{"formula": "O2 on an initially clean (110) surface of NiAl", "case": "coverage 1.08 per nm², reacted: split into 2 × O (on Al and Ni), 1 O-O bond opened", "xc": "r2SCAN+rVV10", "summed Bader charge over the original adsorbate atoms [e]": -3.15, "adsorbate-induced work function change [eV]": 0.13, "unsigned net spin moment of the adsorbate by Hirshfeld population analysis [μB]": 0.00}
{"formula": "free-standing HfO2 slab (parent phase: monoclinic P21/c, orientation: (010), cation layers: 6)", "case": "unpassivated", "xc": "one-shot HSE06 on r2SCAN+rVV10 orbitals and geometries", "remark": "not checked against measurements", "specific surface energy (mean of both faces) [J/m^2]": 1.4, "excess energy over the monoclinic bulk crystal (space group P21/c) [meV per cation]": 392.7}
{"formula": "Nb on Hf's site in a stack of amorphous HfO2 between Ru(0001) electrodes", "case": "mixed O/Ru site (5 O, 3 Ru), 2.5 Å from the electrode's outermost plane at interface 1, 10.5×10¹³ cm⁻²", "xc": "LAK", "remark": "one site in one model", "Bader electron transfer from the defect to the electrode": 0.00, "net Bader charge of the Nb atom [e]": 2.33}
{"formula": "MgRu2Sc3", "sg": "P4/mmm", "case": "(110) single crystal, transport along [1-10], fully diffuse surface scattering (p = 0)", "xc": "r2SCAN + a Boltzmann size-effect model", "remark": "not checked against measurements; its bulk resistivity comes from a calculation that missed its lab check", "resistivity of a 5 nm wide square wire at 295 K [micro-ohm cm]": 38.8, "resistivity of a 10 nm wide square wire at 295 K [micro-ohm cm]": 25.4, "resistivity of a 20 nm wide square wire at 295 K [micro-ohm cm]": 18.7}
{"formula": "metal-ferroelectric-metal stack of (001)-oriented P4mm KNbO3 and Rh(001) electrodes at zero bias", "case": "17 cation planes thick, ending in KO, fcc Rh strained to fit the film, abrupt single-domain model", "xc": "PBEsol on r2SCAN+rVV10 geometries", "remark": "the same calculation in r2SCAN+rVV10 missed its lab check; a band edge is near the Fermi level in r2SCAN+rVV10, so carriers may spill into the film; includes any change in the interface's bonding", "n-type Schottky barrier for P away from the electrode relative to P toward it [eV]": 0.56}
{"formula": "thermal ALD of Ru on Ru(10-15) from Ru(acac)2(CO)2, then HCOOH", "case": "doses: 10 Pa for 2 s then 100 Pa for 10 s, with 5 s purges, acac: acetylacetonate", "xc": "a mean-field microkinetic model on rev-vdW-DF2 (worse than guessing on published processes)", "remark": "this model missed its lab check; every site acts as a step edge in the model; the precursor already loosens a ligand as it lands; the model has no sink for the precursor's carbon, so any that stays limits growth; self-limited growth", "net Ru deposition per ALD cycle at 300 °C [atoms/nm²]": 2.7, "net Ru deposition per ALD cycle at 400 °C [atoms/nm²]": 2.8}
{"formula": "freestanding (11-20)-oriented film of wurtzite AlN (P63mc, 8 cation layers thick)", "case": "unpassivated", "xc": "one-shot HSE06 on r2SCAN+rVV10 orbitals and geometries", "remark": "not checked against measurements; the k-mesh can miss a band edge", "χ (bulk CBM, two-surface average) [eV]": 1.23}
{"formula": "shorted MIM capacitor with a wurtzite Al0.67Sc0.33N(0001) dielectric and Pd(111) electrodes", "case": "film: 8 cation layers, single domain, alloy ordering: zigzag minority-cation chains, electrodes: FCC Pd strained to film, interfaces: abrupt", "xc": "r2SCAN+rVV10", "remark": "not checked against measurements", "through-thickness electric field in the film (positive along P, negative against it) [MV/cm]": -1.6}
{"formula": "a-Si3N4 with an areal density of 4.3 per nm² for NH2 and 4.3 per nm² for NH", "case": "RuO4 adsorbed on a full inhibitor layer of pivalic acid (bound by tBuCOOH + NH2* → C5H9O2* + NH3; 3.4 per nm²), less one molecule per cell,, simulation cell cross-section 1.16 nm²", "xc": "transition-state theory on r2SCAN+rVV10", "remark": "not checked against measurements; one patch of a glass that a learned potential made; the slab has a lower form; with estimated vibrations", "Arrhenius parameter E_a of molecular desorption at 250 °C [eV]": 0.64, "log10(A_des / s⁻¹) for molecular desorption at 250 °C": 15.4, "common logarithm of k_des in s⁻¹ for the molecularly adsorbed species leaving intact at 150 °C": 7.8, "common logarithm of k_des in s⁻¹ for the molecularly adsorbed species leaving intact at 250 °C": 9.3, "common logarithm of k_des in s⁻¹ for the molecularly adsorbed species leaving intact at 350 °C": 10.2}
{"formula": "Al2O3 on Al0.25Ga0.75N(0001)", "case": "O atom (bonded to 3 Al at 1.70 to 2.01 Å; 2.6 Å from the defect's centre; 2.9 Å into the amorphous Al2O3 from the interface at the N face (000-1) of Al0.25Ga0.75N) at an O vacancy (charge 0; 1.1 Å into the amorphous Al2O3 from the interface at the N face (000-1) of Al0.25Ga0.75N) in a stack", "xc": "HSE06", "remark": "one small model of the interface; the glass has partly ordered; atoms move off their sites", "net charge on O from ground-state IAO population analysis [e]": -0.91}
{"formula": "amorphous Ta2O5 surface with an OH density of 4.7 nm⁻²", "case": "reaction O-H* + MoO2Cl2 → O-MoO2Cl* + HCl at a full inhibitor layer of butanethiol (bound by BuSH + OH* → C4H9S* + H2O; 3.1 per nm²), simulation cell cross-section 1.27 nm²", "xc": "rev-vdW-DF2//r2SCAN+rVV10", "remark": "not checked against measurements; one patch of a glass that a learned potential made; the slab has a lower form", "transition-state energy referenced to the reactants at infinite separation [eV]": 0.18, "ΔE‡ (from the adsorbed state) [eV]": 0.92, "inhibitor-induced shift in transition-state energy (inhibited minus uninhibited surface, each at its best site) [eV]": 1.32, "ΔE_r for forming the adsorbed products from the non-interacting reactants [eV]": -0.23, "reaction energy between isolated reactants and isolated products [eV]": 0.04}
{"formula": "gas-phase formation of SnCl3I and SiH2ClI from SnCl4 and SiH2I2 via ligand exchange", "xc": "transition-state theory with Eckart tunneling on ωB97M-V//ωB97X-D3(BJ)", "remark": "not checked against measurements", "log10 of the per-collision reaction probability at 100 °C in the high-pressure limit": -19.6, "log10 of the per-collision reaction probability at 200 °C in the high-pressure limit": -16.6, "log10 of the per-collision reaction probability at 300 °C in the high-pressure limit": -14.6, "log10 of the per-collision reaction probability at 400 °C in the high-pressure limit": -13.2}
{"formula": "gas-phase electron-impact dissociative ionization NH2Br + e⁻ → H⁺ + NHBr + 2e⁻", "xc": "B2GP-PLYP-D3(BJ)//ωB97X-D3(BJ)", "remark": "not checked against measurements", "thermochemical threshold at 0 K [eV]": 17.47}
{"formula": "amorphous InGaZnO4 generated with a cooling rate of 3 K/ps", "case": "Ga atom (bonded to 6 O; to 5 O without the defect; 2.41 Å from the defect) at interstitial H (charge -1; as a hydroxyl; nearest metals Ga at 2.4 Å, Ga at 2.5 Å, Zn at 2.5 Å, Ga at 2.6 Å and In at 2.7 Å)", "xc": "r²SCAN", "remark": "not checked against measurements; a learned potential made the glass; metals trap two of the electrons, and in HSE06 such forms are almost never as stable as charge +1; includes a lasting rearrangement of the glass; without the cell's charged background, about 0.2 eV higher per unit of positive charge; with the core hole its sign may differ", "initial-state gallium 1s core-electron binding energy minus its mean value in the film without defects [eV]": -0.06, "Ga 1s binding energy shift in the initial-state approximation, relative to the same atom without the defect [eV]": -0.09}
{"formula": "monoclinic O2Zr", "case": "Os substitutional on Zr (Os_Zr), net magnetization 1 μB (q = -1), 0 μB (q = -2)", "xc": "r²SCAN", "remark": "the carrier changes its orbital on the way; the host also self-traps holes; such barriers missed their lab check, and real ones can be far lower", "ΔE_b for h⁺ capture (Marcus), initial charge state -2 [eV]": 1.93}
{"formula": "stepped Mo(321) with one top-plane Mo atom replaced by Pt", "xc": "RPBE on rescaled rev-vdW-DF2 geometries", "remark": "the same calculation in rev-vdW-DF2 missed its lab check on pure metals", "reaction energy ΔE for host + Pt(s) → Pt-substituted host + Mo(s) [eV]": -1.23, "energy of the impurity at this site relative to the same kind of site 4.0 Å deep (negative means more stable here) [eV]": -1.53}